DFT results

Task: estimate the DFT (PBEsol) result for monoclinic Co3Ni2AgAl15 (Cm, #8).
Answer: heat of formation -0.18 eV atom⁻¹

Q: What does r²SCAN+D3(BJ) give for orthorhombic Nb3TeSe (Fmm2, #42)?
A: The cell volume per atom is 20.9 Å3/atom.

Task: estimate the DFT (r2SCAN) result for the (010) facet of monoclinic AgH3NBr (P2_1/m, #11) (14.8 Å film).
Answer: CBM depth below vacuum 2.65 eV

Q: What does r²SCAN+SOC give for orthorhombic ThNpO2Se2 (Imma, #74)?
A: The magnetic moment per atom is 0.48 μ_B/atom.

Q: What does hybrid DFT (HSE06) give for neutral germanium on the copper site (site 2 of 3) in monoclinic Cu5Ge (C2/m, #12) (36-atom cell, Cu-rich) (remark: doubtful: it includes the strain energy of another functional's geometry)?
A: The formation energy E_f is 0.90 eV.

Q: What does DFT (r2SCAN) give for the (010) facet of orthorhombic Sr3MgIn (Cmcm, #63) (11.0 Å film)?
A: The D(E) averaged from about 0.2 eV below to about 0.2 eV above EF is 0.710 states/eV per atom.

Q: What does optB86b-vdW give for a slab cut parallel to the (10-10) plane of CoAuSn4 (about 8 Å thick ({211} on the underlying cubic axes), with In for the outermost Sn) (remark: doubtful: a label or description may not fit the structure that was computed)?
A: The electron work function is 4.39 eV.

Q: What does LAK give for orthorhombic InGaS3 (Cmc2_1, #36)?
A: The mh* (harmonic average over directions) is 0.843 m₀.

Task: estimate the PET-OMat-S (machine-learned potential) result for the (100) facet of tetragonal Zr4NiGe (I422, #97) (9.7 Å film).
Answer: surface formation energy 1.79 J/m^2

Q: What does hybrid DFT (HSE06) give for tetragonal SrHfO3 (I4/mcm)?
A: The cell volume per atom is 13.6 Å3/atom.

Q: What does PBEsol+DMFT give for the (001) facet of tetragonal Fe2Al (I4_1/amd, #141) (16.7 Å film)?
A: The calculated energy gap is 0.00 eV.

Task: estimate the DFT (LDA) result for the (100) surface of IrBiSe (P21/c) (12.7 Å film) (remark: doubtful: the gap is so narrow that the bands may be crossed or inverted).
Answer: calculated energy gap 0.03 eV

Task: estimate the DFT (PBEsol) result for a gallium substitutional on iron in orthorhombic LiFePO4 (Cmcm, #63) (1 in 4).
Answer: calculated highest occupied to lowest unoccupied eigenvalue gap 0.000 eV

Task: estimate the OFR2 result for Li2Ba2ThS5 (C2/m).
Answer: electron band mass 0.61 m₀

Task: estimate the r²SCAN+D3(BJ)-ATM result for a palladium substitutional on cadmium in orthorhombic Cu2CdSiS4 (Pmn2_1, #31) (1 in 4) (remark: doubtful: it includes the strain energy of another functional's geometry).
Answer: energy of substitution 1.75 eV

Task: estimate the PET-OMat-S (machine-learned potential) result for a niobium substitutional on barium in perovskite BaSnO3 (1 in 8).
Answer: energy of substitution 4.47 eV